With transition-state theory on r2SCAN+rVV10, we obtain for MoCl5 adsorbed on a full inhibitor layer of pyridine (bound by pyridine → C5H4N* + ½ H2; 4.6 per nm²) on clean molybdenum (110) surface (lateral cell area: 1.54 nm²) (remark: not checked against measurements; each molecule is taken to wait as the bound ion; the adsorbed precursor is ionized, so this holds only at about one per cell; with estimated vibrations) an Arrhenius parameter Ea of molecular desorption at 400 °C of 2.37 eV, a lg(A/s⁻¹) for desorption of the undissociated molecule, T = 400 °C of 16.8, a log10 of the rate coefficient for molecular desorption in s⁻¹ at 250 °C of -6.0, a log10 of the rate coefficient for molecular desorption in s⁻¹ at 400 °C of -0.9 and a log10 of the rate coefficient for molecular desorption in s⁻¹ at 550 °C of 2.3.

With transition-state theory on HSE06-D3(BJ)//r2SCAN+rVV10, we obtain for (cyclopentadienyl)tris(dimethylamido)hafnium adsorbed on a full inhibitor layer of ethanethiol (bound by EtSH + OH* → C2H5S* + H2O; 3.3 per nm²), less one molecule per cell, on a-HfO2 (6.7 OH/nm²) (lateral cell area: 1.19 nm²) (remark: not checked against measurements; one patch of a glass that a learned potential made; with estimated vibrations) an Arrhenius parameter Ea of molecular desorption at 250 °C of 1.35 eV, a log10 of the rate coefficient for molecular desorption in s⁻¹ at 150 °C of 3.0, a log10 of the rate coefficient for molecular desorption in s⁻¹ at 250 °C of 6.1 and a log10 of the rate coefficient for molecular desorption in s⁻¹ at 350 °C of 8.2.

With transition-state theory on optB88-vdW//r2SCAN+rVV10, we obtain for bis(ethylcyclopentadienyl)ruthenium adsorbed on a full inhibitor layer of (dimethylamino)trimethylsilane (bound by SiMe3(NMe2) → SiC4H12N* + CH3*; 0.9 per nm²) on adsorbate-free amorphous Al2O3 (lateral cell area: 1.11 nm²) (remark: not checked against measurements; one patch of a glass that a learned potential made; with estimated vibrations) an Arrhenius parameter Ea of molecular desorption at 250 °C of 1.41 eV, a log10 of the rate coefficient for molecular desorption in s⁻¹ at 150 °C of 1.4, a log10 of the rate coefficient for molecular desorption in s⁻¹ at 250 °C of 4.6 and a log10 of the rate coefficient for molecular desorption in s⁻¹ at 350 °C of 6.8.

Calculations on tricarbonyl(trimethylenemethane)ruthenium adsorbed on a full inhibitor layer of methanesulfonic acid (bound by MeSO3H + OH* → CH3SO3* + H2O; 3.4 per nm²) on a-SiO2 (4.1 OH/nm²) (lateral cell area: 1.45 nm²) with transition-state theory on r2SCAN+rVV10 (remark: not checked against measurements; one patch of a glass that a learned potential made; the slab has a lower form; with estimated vibrations) yield an Arrhenius parameter Ea of molecular desorption at 250 °C of 0.56 eV, a lg(A/s⁻¹) for desorption of the undissociated molecule, T = 250 °C of 17.6, a log10 of the rate coefficient for molecular desorption in s⁻¹ at 150 °C of 10.9, a log10 of the rate coefficient for molecular desorption in s⁻¹ at 250 °C of 12.2 and a log10 of the rate coefficient for molecular desorption in s⁻¹ at 350 °C of 13.0.

With transition-state theory on rev-vdW-DF2//r2SCAN+rVV10, we obtain for tricarbonyl(trimethylenemethane)ruthenium adsorbed on a full inhibitor layer of isopropanol (bound by iPrOH → C3H7O* + ½ H2; 3.8 per nm²), less one molecule per cell, on clean ruthenium (0001) surface (lateral cell area: 1.57 nm²) (remark: not checked against measurements; the inhibitors move aside, over an unknown barrier; with estimated vibrations) an Arrhenius parameter Ea of molecular desorption at 250 °C of 2.55 eV, a log10 of the rate coefficient for molecular desorption in s⁻¹ at 150 °C of -12.3, a log10 of the rate coefficient for molecular desorption in s⁻¹ at 250 °C of -6.4 and a log10 of the rate coefficient for molecular desorption in s⁻¹ at 350 °C of -2.5.

Calculations on Mo(CO)6 adsorbed on a full inhibitor layer of butyltrihydroxysilane (bound by Si(nBu)(OH)3 + NH2* → SiC4H11O3* + NH3; 3.4 per nm²), less one molecule per cell, on amorphous Si3N4 surface with 4.3 NH2 nm⁻² and 4.3 NH nm⁻² (lateral cell area: 1.16 nm²) with transition-state theory on r2SCAN+rVV10 (remark: not checked against measurements; one patch of a glass that a learned potential made; the reference layer relaxed to a lower form; the slab has a lower form; with estimated vibrations) yield an Arrhenius parameter Ea of molecular desorption at 250 °C of 0.71 eV, a lg(A/s⁻¹) for desorption of the undissociated molecule, T = 250 °C of 16.4, a log10 of the rate coefficient for molecular desorption in s⁻¹ at 150 °C of 8.0, a log10 of the rate coefficient for molecular desorption in s⁻¹ at 250 °C of 9.6 and a log10 of the rate coefficient for molecular desorption in s⁻¹ at 350 °C of 10.7.

With transition-state theory on optB88-vdW//r2SCAN+rVV10, we obtain for isopropoxodimethylaluminium adsorbed on clean TiN (100) facet (lateral cell area: 1.16 nm²) (remark: not checked against measurements) an Arrhenius parameter Ea of molecular desorption at 250 °C of 2.56 eV, a log10 of the rate coefficient for molecular desorption in s⁻¹ at 150 °C of -10.1, a log10 of the rate coefficient for molecular desorption in s⁻¹ at 250 °C of -4.3, a log10 of the rate coefficient for molecular desorption in s⁻¹ at 350 °C of -0.3 and a log10 of the rate coefficient for molecular desorption in s⁻¹ at 450 °C of 2.5.

With transition-state theory on optB88-vdW//r2SCAN+rVV10, we obtain for HfCl4 adsorbed on bare Ta(110) (1.23 nm² cell) (remark: not checked against measurements) an Arrhenius parameter Ea of molecular desorption at 250 °C of 2.64 eV, a log10 of the rate coefficient for molecular desorption in s⁻¹ at 150 °C of -14.0, a log10 of the rate coefficient for molecular desorption in s⁻¹ at 250 °C of -8.0, a log10 of the rate coefficient for molecular desorption in s⁻¹ at 350 °C of -3.9 and a log10 of the rate coefficient for molecular desorption in s⁻¹ at 450 °C of -1.0.

Calculations on tricarbonyl(trimethylenemethane)ruthenium adsorbed on a full inhibitor layer of acetic acid (bound by AcOH + OH* → C2H3O2* + H2O; 5.6 per nm²), less one molecule per cell, on Cu native-oxide surrogate, Cu2O(100) with 5.6 bridging OH per square nanometer (lateral cell area: 1.43 nm²) with transition-state theory on optB88-vdW//r2SCAN+rVV10 (remark: not checked against measurements; with estimated vibrations) yield an Arrhenius parameter Ea of molecular desorption at 250 °C of 0.75 eV, a log10 of the rate coefficient for molecular desorption in s⁻¹ at 150 °C of 8.6, a log10 of the rate coefficient for molecular desorption in s⁻¹ at 250 °C of 10.3 and a log10 of the rate coefficient for molecular desorption in s⁻¹ at 350 °C of 11.5.

Calculations on SiH4 adsorbed on amorphous Si2N2O (1.7 NH2/nm², 3.4 OH/nm², 3.4 NH/nm²) (lateral cell area: 1.18 nm²) with transition-state theory on ωB97M-V//r2SCAN+rVV10 (remark: not checked against measurements; one patch of a glass that a learned potential made; the slab has a lower form) yield an Arrhenius parameter Ea of molecular desorption at 250 °C of 0.23 eV, a log10 of the rate coefficient for molecular desorption in s⁻¹ at 150 °C of 11.6, a log10 of the rate coefficient for molecular desorption in s⁻¹ at 250 °C of 12.2, a log10 of the rate coefficient for molecular desorption in s⁻¹ at 350 °C of 12.5 and a log10 of the rate coefficient for molecular desorption in s⁻¹ at 450 °C of 12.7.

Calculations on methoxo(methyl)bis(methylcyclopentadienyl)hafnium adsorbed on a full inhibitor layer of butanal (bound by butanal → C4H7O* + ½ H2; 4.0 per nm²) on clean tungsten (110) surface (lateral cell area: 1.48 nm²) with transition-state theory on optB88-vdW//r2SCAN+rVV10 (remark: not checked against measurements; with estimated vibrations) yield an Arrhenius parameter Ea of molecular desorption at 250 °C of 0.84 eV, a log10 of the rate coefficient for molecular desorption in s⁻¹ at 150 °C of 8.8, a log10 of the rate coefficient for molecular desorption in s⁻¹ at 250 °C of 10.7 and a log10 of the rate coefficient for molecular desorption in s⁻¹ at 350 °C of 12.0.

Calculations on MoCl5 adsorbed on a full inhibitor layer of acetic acid (bound by AcOH → C2H3O2* + ½ H2; 6.7 per nm²), less one molecule per cell, on clean copper (111) surface (lateral cell area: 1.48 nm²) with transition-state theory on optB88-vdW//r2SCAN+rVV10 (remark: not checked against measurements; it binds more strongly between the inhibitors; the adsorbed precursor is ionized, so this holds only at about one per cell; with estimated vibrations) yield an Arrhenius parameter Ea of molecular desorption at 400 °C of 1.21 eV, a log10 of the rate coefficient for molecular desorption in s⁻¹ at 250 °C of 5.2, a log10 of the rate coefficient for molecular desorption in s⁻¹ at 400 °C of 7.8 and a log10 of the rate coefficient for molecular desorption in s⁻¹ at 550 °C of 9.4.

Calculations on bis(ethylcyclopentadienyl)ruthenium adsorbed on a full inhibitor layer of (dimethylamino)trimethylsilane (bound by SiMe3(NMe2) + H* → SiC3H9* + C2H7N; 3.4 per nm²), less one molecule per cell, on a-TiO2 (4.1 OH/nm²) (lateral cell area: 1.46 nm²) with transition-state theory on HSE06-D3(BJ)//r2SCAN+rVV10 (remark: not checked against measurements; one patch of a glass that a learned potential made; with estimated vibrations) yield an Arrhenius parameter Ea of molecular desorption at 250 °C of 0.93 eV, a log10 of the rate coefficient for molecular desorption in s⁻¹ at 150 °C of 7.1, a log10 of the rate coefficient for molecular desorption in s⁻¹ at 250 °C of 9.3 and a log10 of the rate coefficient for molecular desorption in s⁻¹ at 350 °C of 10.7.

With transition-state theory on HSE06-D3(BJ)//r2SCAN+rVV10, we obtain for bis(ethylcyclopentadienyl)ruthenium adsorbed on a full inhibitor layer of bis(dimethylamino)dimethylsilane (bound by SiMe2(NMe2)2 + H* → SiC4H12N* + C2H7N; 3.1 per nm²), less one molecule per cell, on a-Ta2O5 (4.7 OH/nm²) (lateral cell area: 1.27 nm²) (remark: not checked against measurements; one patch of a glass that a learned potential made; the slab has a lower form; with estimated vibrations) an Arrhenius parameter Ea of molecular desorption at 250 °C of 0.70 eV, a log10 of the rate coefficient for molecular desorption in s⁻¹ at 150 °C of 9.9, a log10 of the rate coefficient for molecular desorption in s⁻¹ at 250 °C of 11.5 and a log10 of the rate coefficient for molecular desorption in s⁻¹ at 350 °C of 12.6.

With transition-state theory on r2SCAN+rVV10, we obtain for MoCl5 adsorbed on a full inhibitor layer of 3-hexyne (bound by hexyne → C6H9* + ½ H2; 3.4 per nm²), less one molecule per cell, on bare Co(0001) (1.47 nm² cell) (remark: not checked against measurements; with estimated vibrations) an Arrhenius parameter Ea of molecular desorption at 400 °C of 3.11 eV, a lg(A/s⁻¹) for desorption of the undissociated molecule, T = 400 °C of 17.9, a log10 of the rate coefficient for molecular desorption in s⁻¹ at 250 °C of -12.1, a log10 of the rate coefficient for molecular desorption in s⁻¹ at 400 °C of -5.3 and a log10 of the rate coefficient for molecular desorption in s⁻¹ at 550 °C of -1.1.